First-principles data

Crystal; Symmetry; System; Functional; Remark; Result
gaseous Si2H6; -; name: disilane; binary-encounter-Bethe (BEB) theory on G0W0 levels//ωB97X-D3(BJ); not checked against measurements; "electron-impact ionization rate coefficient (Maxwellian electrons, kT = 2 eV) 2.1e-16 m³/s; electron-impact ionization rate coefficient (Maxwellian electrons, kT = 3 eV) 2e-15 m³/s; electron-impact ionization rate coefficient (Maxwellian electrons, kT = 5 eV) 1.4e-14 m³/s; electron-impact ionization rate coefficient (Maxwellian electrons, kT = 10 eV) 7.4e-14 m³/s"
amorphous Ga-Zn oxide (Ga:Zn = 2:1); -; "Ga atom (neighbours O at 1.88, 1.89, 1.90, 1.99 and 2.12 Å; nearest metal Ga at 2.88 Å; 6.07 Å from the defect) at an O vacancy holding one H (charge 0; as H on metal; the missing O was bonded to 2 Ga and 2 Zn; nearest metals Zn at 1.9 Å, Ga at 2.0 Å, Zn at 2.4 Å, Ga at 2.4 Å and Zn at 3.4 Å)"; DFT-r2SCAN; "not checked against measurements; a learned potential made the glass; it may ionize in a larger cell; this method's Ga and In couplings were 30 to 70% too small in two measured radicals; the isotropic part lacks core polarization; this form is never the stable one in HSE06"; "isotropic ⁶⁹Ga hyperfine coupling 151 MHz; principal ⁶⁹Ga hyperfine value (smallest in size) 148 MHz; principal ⁶⁹Ga hyperfine value (middle in size) 148 MHz; principal ⁶⁹Ga hyperfine value (largest in size) 157 MHz"
hydroxylated anatase TiO2(001) surface (4.7 terminal OH/nm²); -; "N atom (in C6H16N2Ti; bonded to 2 C and Ti; one of 2 alike) of the adsorbed product of the step O-H* + O-Ti(NEtMe)3* → (O)2Ti(NEtMe)2* + HNEtMe (earlier: Ti(NEtMe)4 binds at O-H and loses NEtMe as HNEtMe), coverage = 0.78/nm2"; r2SCAN+rVV10; "the real surface's full reconstruction is left out; the product may have lower forms"; "bond length N-C 1.45 Å; bond length N-Ti 1.88 Å; height above the adsorbate-free surface's top heavy atom 2.5 Å"
Pt(MeCp)Me3 adsorbed on bare Mo(110); -; coverage 0.89 per nm², intact; r2SCAN+rVV10; partly dissociated, with a bond stretched by over 18%; "largest change in Pt-C bond length on adsorption 2.332 Å; largest change in C-C bond length on adsorption 0.105 Å; largest change in C-H bond length on adsorption 0.064 Å"
a-In–Ga–Zn–O with cation ratio In:Ga:Zn = 4:1:1; -; "O atom (bonded to 4 In; 3.53 Å from the defect) at an O vacancy holding one H (charge +1; as H on metal; the missing O was bonded to 4 In; nearest metals In at 2.1 Å, In at 2.2 Å, In at 2.3 Å, In at 2.8 Å and In at 3.8 Å)"; HSE06 on r2SCAN geometries; "such values missed their lab check; a learned potential made the glass"; quadrupole coupling C_Q of ¹⁷O -3.21 MHz
α-quartz SiO2(10-10) with 7.6 vicinal silanols per nm²; -; "etch step (*O)2SiF2 + HF(g) + NH3(g) → (*O)SiF3 + *OH + NH3(g) (HF breaking the Si-O back bond, with NH3 as the proton's relay; once the site has reacted with 1 HF), 1.31 nm² cell"; r2SCAN+rVV10; -; "length of the new Si-F bond in the product 1.58 Å; length of the new O-H bond in the product 0.97 Å"
tetragonal SrTiO3; I4/mcm; Rh on Ti's site, charge +1, spin 1, about C1 symmetry, nucleus: O with 1 Ti at 1.93 Å, 1 Rh at 1.99 Å and 2 Sr at 2.67 to 2.70 Å, 1.99 Å from the atom with the most spin; PBEsol on HSE06 geometries; some of the distortion may be the host's own; "isotropic ¹⁷O hyperfine coupling a -0.05 MHz; axial ¹⁷O hyperfine coupling b (A∥ = a + 2b) -2.46 MHz; quadrupole coupling eQVzz/h of ¹⁷O -4.98 MHz; net spin on the atom (in its Voronoi cell) 0.029 electrons"
amorphous HfOF2; -; reaction HfI* + F* + HI(g) → HfI2* + HF(g) at a top Hf atom (originally bonded to 6 F), 1.39 nm² cell; ωB97M-V//r2SCAN+rVV10; "not checked against measurements; a state may be metastable; one site of one small amorphous model"; reaction energy of the ligand's uptake 0.36 eV